InTi2N3 [P-3m1]
functional: r2SCAN
D_calc: 6.63 g/cc
atomization energy per atom: 5.49 eV per atom
electronic density of states at the Fermi level N(E_F): 0.296 per eV per atom

MgVCrCuZnSn [P1]
functional: r2SCAN
D_calc: 6.31 g/cc
energy relative to competing phases: 198 meV atom⁻¹
atomization energy per atom: 3.04 eV per atom
electronic density of states at the Fermi level N(E_F): 0.31 per eV per atom

CaCuF₄ [I4/mcm]
functional: r²SCAN+U
D_calc: 4.00 g/cc
energy relative to competing phases: -13 meV atom⁻¹

WGa [C2/m]
functional: r2SCAN
D_calc: 11.58 g/cc
energy relative to competing phases: 74 meV atom⁻¹
atomization energy per atom: 5.39 eV per atom
electronic density of states at the Fermi level N(E_F): 0.23 per eV per atom

LaYNiS5 [P4/nmm]
functional: r²SCAN+rVV10
D_calc: 4.71 g/cc
energy relative to competing phases: 188 meV atom⁻¹
atomization energy per atom: 5.16 eV per atom
electronic density of states at the Fermi level N(E_F): 0.11 per eV per atom

CuHf₂O₅ [P6̄m2]
functional: r2SCAN
D_calc: 7.27 g/cc
energy relative to competing phases: 313 meV atom⁻¹
atomization energy per atom: 6.58 eV per atom
electronic density of states at the Fermi level N(E_F): 0.20 per eV per atom

Ti₁₃Ga₃B₂₀ [Pmmm]
functional: r2SCAN
D_calc: 5.03 g/cc
energy relative to competing phases: 50 meV atom⁻¹
atomization energy per atom: 6.33 eV per atom
electronic density of states at the Fermi level N(E_F): 0.25 per eV per atom

ScCr₂As₂ [P4/nmm]
functional: r²SCAN+rVV10
D_calc: 5.72 g/cc
energy relative to competing phases: 54 meV atom⁻¹
atomization energy per atom: 4.32 eV per atom
electronic density of states at the Fermi level N(E_F): 0.33 per eV per atom

PdIn2SiSe6 [P-1]
functional: r²SCAN+rVV10
D_calc: 5.45 g/cc
energy relative to competing phases: 39 meV atom⁻¹
atomization energy per atom: 3.60 eV per atom

Ti₂MoCr [C2/m]
functional: r2SCAN
D_calc: 6.53 g/cc
energy relative to competing phases: 54 meV atom⁻¹
atomization energy per atom: 4.63 eV per atom
electronic density of states at the Fermi level N(E_F): 0.87 per eV per atom

Zr2WO7 [P1]
functional: r²SCAN+rVV10
D_calc: 6.52 g/cc
energy relative to competing phases: 191 meV atom⁻¹
atomization energy per atom: 7.05 eV per atom

FeTe₂ (iron ditelluride) [C2/m]
functional: r²SCAN+rVV10
D_calc: 7.02 g/cc
energy relative to competing phases: 68 meV atom⁻¹
atomization energy per atom: 3.35 eV per atom
electronic density of states at the Fermi level N(E_F): 0.65 per eV per atom
measured: FeTe2 (Pnnm): density 8.094 g/cm³ (300 K), cohesive energy 3.02 eV per atom (atomization enthalpy at 298 K, from formation enthalpy)

Al₂HfSe₅ [P3̄m1]
functional: r²SCAN+rVV10
D_calc: 5.20 g/cc
energy relative to competing phases: 106 meV atom⁻¹
atomization energy per atom: 4.56 eV per atom
electronic density of states at the Fermi level N(E_F): 0.15 per eV per atom

CoGeS₄ [P2/m]
functional: r²SCAN+rVV10
D_calc: 4.31 g/cc
energy relative to competing phases: 120 meV atom⁻¹
atomization energy per atom: 3.89 eV per atom
electronic density of states at the Fermi level N(E_F): 0.39 per eV per atom

Ca₂In [R3̄m], no spin
functional: r2SCAN
D_calc: 3.24 g/cc
atomization energy per atom: 2.59 eV per atom
electronic density of states at the Fermi level N(E_F): 0.748 per eV per atom

CrTiTaS₂ [I4mm]
functional: r2SCAN
D_calc: 6.97 g/cc
energy relative to competing phases: 219 meV atom⁻¹
atomization energy per atom: 5.28 eV per atom
electronic density of states at the Fermi level N(E_F): 0.26 per eV per atom

SrFe8In4V2O24 [P-3m1]
functional: r²SCAN+U
D_calc: 5.14 g/cc
energy relative to competing phases: 37 meV atom⁻¹

Cs₅Li₃Al₆TiF₃₀ [Cm]
functional: r2SCAN
D_calc: 3.50 g/cc
energy relative to competing phases: 13 meV atom⁻¹
atomization energy per atom: 4.97 eV per atom

Mn₄Co₈Si₂AsP [P4/mmm]
functional: r2SCAN
D_calc: 7.99 g/cc
energy relative to competing phases: 42 meV atom⁻¹
atomization energy per atom: 4.53 eV per atom
electronic density of states at the Fermi level N(E_F): 0.22 per eV per atom

LiTa12O12 [P4/mmm]
functional: r2SCAN
D_calc: 13.03 g/cc
energy relative to competing phases: 107 meV atom⁻¹
atomization energy per atom: 7.32 eV per atom
electronic density of states at the Fermi level N(E_F): 0.30 per eV per atom

Co₂Sb₂O₅ [C2/m]
functional: r²SCAN+U+rVV10
D_calc: 5.67 g/cc
energy relative to competing phases: 86 meV atom⁻¹

In₂W₂N₃ [P6₃/mmc], no spin
functional: r2SCAN
D_calc: 10.99 g/cc
atomization energy per atom: 5.36 eV per atom
electronic density of states at the Fermi level N(E_F): 0.236 per eV per atom

SrCuN [P4₂/mmc]
functional: r2SCAN
D_calc: 5.28 g/cc
energy relative to competing phases: 28 meV atom⁻¹
atomization energy per atom: 4.01 eV per atom
electronic density of states at the Fermi level N(E_F): 0.02 per eV per atom

BaBiCuF₇ [P4/nmm]
functional: r2SCAN
D_calc: 6.25 g/cc
energy relative to competing phases: 61 meV atom⁻¹
atomization energy per atom: 4.25 eV per atom

Nb₂SiO₇ [P2₁], no spin
functional: r²SCAN+rVV10
D_calc: 4.09 g/cc
atomization energy per atom: 6.77 eV per atom

VNi₅Si₃ [Pnma]
functional: r2SCAN
D_calc: 6.87 g/cc
energy relative to competing phases: 65 meV atom⁻¹
atomization energy per atom: 5.15 eV per atom
electronic density of states at the Fermi level N(E_F): 0.48 per eV per atom

Cu₃Nb₂N₃S [Pca2₁]
functional: r²SCAN+rVV10
D_calc: 6.49 g/cc
energy relative to competing phases: 90 meV atom⁻¹
atomization energy per atom: 5.48 eV per atom
electronic density of states at the Fermi level N(E_F): 0.31 per eV per atom

K3CoH6 [Fm-3m]
functional: r2SCAN
D_calc: 2.25 g/cc
atomization energy per atom: 2.43 eV per atom

Li₅Fe₃Zr₂Ti₂O₁₅ [C2/c]
functional: r2SCAN
D_calc: 4.23 g/cc
energy relative to competing phases: 93 meV atom⁻¹
atomization energy per atom: 5.77 eV per atom

VAu₅BeSb₃ [Cm]
functional: r²SCAN+rVV10
D_calc: 11.87 g/cc
energy relative to competing phases: 49 meV atom⁻¹
electronic density of states at the Fermi level N(E_F): 0.32 per eV per atom

LaNiB [C2/m]
functional: r2SCAN
D_calc: 7.39 g/cc
energy relative to competing phases: 174 meV atom⁻¹
atomization energy per atom: 5.18 eV per atom
electronic density of states at the Fermi level N(E_F): 0.49 per eV per atom

YCoHfN₃ [C2/m]
functional: r2SCAN
D_calc: 8.93 g/cc
energy relative to competing phases: 36 meV atom⁻¹
atomization energy per atom: 6.29 eV per atom
electronic density of states at the Fermi level N(E_F): 0.18 per eV per atom